ωB97M-V//ωB97X-D3(BJ) run on gaseous CrO2, name: chromium dioxide (remark: not checked against measurements; the double hybrid and the other functionals disagree; spin-contaminated) finished: first vertical ionization energy = 10.30 eV
B2GP-PLYP-D3(BJ)//ωB97X-D3(BJ) run on electron-attachment-induced fragmentation of vapor-phase TaO2I into TaO2⁻ and neutral I (remark: not checked against measurements) finished: minimum energy thermochemically required for the reaction at 0 K = 1.15 eV
r2SCAN+rVV10 run on amorphous Al2O3 surface with an OH density of 7.2 nm⁻², reaction O-H* + Mo(NtBu)2(NMe2)2 → O-Mo(NtBu)2(NMe2)* + HNMe2 (Mo(NtBu)2(NMe2)2 = bis(tert-butylimido)bis(dimethylamido)molybdenum) at a full inhibitor layer of ethanol (bound by EtOH + OH* → C2H5O* + H2O; 5.4 per nm²), 1.11 nm² supercell (remark: not checked against measurements; a surface atom is drawn up, over an unknown barrier; one patch of a glass that a learned potential made; the slab has a lower form) finished: E(adsorbed products) − E(separated reactants) = 1.08 eV
r2SCAN + a Boltzmann size-effect model run on α′-Ag3In (space group Pm-3m), averaged over orientations, single crystal with fully diffuse surfaces (remark: not checked against measurements; its bulk resistivity comes from a calculation that missed its lab check) finished: line resistivity at 295 K (5 nm CD, aspect ratio 1) = 24.0 uOhm cm, line resistivity at 295 K (10 nm CD, aspect ratio 1) = 14.8 uOhm cm, line resistivity at 295 K (20 nm CD, aspect ratio 1) = 10.1 uOhm cm, line resistivity at 295 K (50 nm CD, aspect ratio 1) = 7.32 uOhm cm